Simulation summary

[LAK on r2SCAN geometries] amorphous InGaZnO4 with a low mass density of 5.24 g cm⁻³, Zn atom (bonded to 3 O and 1 H; to 4 O without the defect; 1.78 Å from the defect) at interstitial H (charge -1; as H on metal; nearest metals Zn at 1.7 Å, Zn at 1.8 Å, Zn at 3.5 Å, Ga at 3.6 Å and In at 3.7 Å) (remark: such values missed their lab check; a learned potential made the glass; usually not the lowest form at this charge; includes a lasting rearrangement of the glass): zinc-67 quadrupolar coupling C_Q = 27.0 MHz